r2SCAN on r2SCAN+rVV10 geometries predicts that a C atom (in a molecule with no bond to the surface; bonded to H and 2 N; C-N 1.32 to 1.34 Å) of intact adsorbed 1,2,4-triazole on amorphous SiO2 with a surface Si-CH3 density of 4.1 nm⁻² (adsorbed at a surface density of 0.69 × 10¹⁴ per cm²) (remark: one small patch, and a learned potential made the glass) has a Bader atomic charge q(C) in the electronic ground state of 1.08 e, a Q_Bader of C (final state, incl. core-hole charge) of -0.21 e and a number of electrons gained by the adsorbate on core-hole formation from Bader analysis, which overestimates the charge transfer of 0.10.

r2SCAN on r2SCAN+rVV10 geometries gives a C atom (bonded to 3 H and C; C-C 1.52 Å) of intact adsorbed acetylacetone (enol) on clean (001) face of TiSi2 in the C54 structure (adsorbed at a surface density of 0.64 × 10¹⁴ per cm²) (remark: the thin slab distorts; the surface is metastable, as it has a lower form) a Bader atomic charge q(C) in the electronic ground state of -0.01 e, a Q_Bader of C (final state, incl. core-hole charge) of -1.14 e and a number of electrons gained by the adsorbate on core-hole formation from Bader analysis, which overestimates the charge transfer of 0.43.

r2SCAN on r2SCAN+rVV10 geometries predicts that a C atom (bonded to 3 H and C; one of 4 alike) of gaseous tetraethyltin (SnEt4) (free gas-phase molecule) has a Bader atomic charge q(C) in the electronic ground state of 0.12 e and a Q_Bader of C (final state, incl. core-hole charge) of -1.07 e.

r2SCAN on r2SCAN+rVV10 geometries predicts that a C atom (bonded to 2 O and C) of intact adsorbed acetic acid on hydroxylated monoclinic ZrO2 (-111) facet with 4.5 μ-OH groups per nm² (adsorbed at a surface density of 0.75 × 10¹⁴ per cm²) (remark: at best metastable, as a reacted form is lower; a bond of the surface opens; less sure, as electrons probably drifted into a level that the hole pulls down) has a Q_Bader of C (final state, incl. core-hole charge) of 0.47 e and a number of electrons gained by the adsorbate on core-hole formation from Bader analysis, which overestimates the charge transfer of 0.26.